First-principles data

LaNi4Sb3O12 (P1) | r2SCAN+U+rVV10 | site magnetic moment (max.) 1.68 μ_B | magnetisation μ0M 0.00 T | magnetic energy difference ΔE = E_other − EFM (lowest-energy other order) -37 meV per magnetic atom
Fe2(C2O4)(HPO4)2·2H2O (P-1) | r2SCAN+rVV10 | site magnetic moment (max.) 3.89 μ_B | magnetisation μ0M 0.00 T | magnetic energy difference ΔE = E_other − EFM (lowest-energy other order) -18 meV per magnetic atom
La4C (Pm-3m) | r²SCAN | site magnetic moment (max.) 0.49 μ_B | magnetisation μ0M 0.14 T | abs(P(EF)) 10 %
Cs12ScIr3F28 (Immm) | r²SCAN (remark: the magnetic order is undecided) | site magnetic moment (max.) 0.66 μ_B | magnetisation μ0M 0.00 T | abs(P(EF)) 0.00 % | magnetic energy difference ΔE = E_other − EFM (lowest-energy other order) -1 meV per magnetic atom